Calculated properties

α-cristobalite SiO₂ cut along the (101) plane and hydroxylated to 4.9 Q³ Si–OH groups per nm², etch step (*CH2)SiF3 + H2O(g) → *CH3 + SiF3(OH)(g) (H2O breaking the last Si-C back bond), lateral cell size: 1.63 nm²
functional: HSE06-D3(BJ)//r2SCAN+rVV10 with a ωB97M-V cluster correction
remark: r2SCAN+rVV10 missed its lab check on barriers
energy barrier from the adsorbed reactants to the transition state: 2.15 eV
energy of the transition state with respect to the infinitely separated reactants: 1.58 eV
E(TS) − E(adsorbed products): 2.89 eV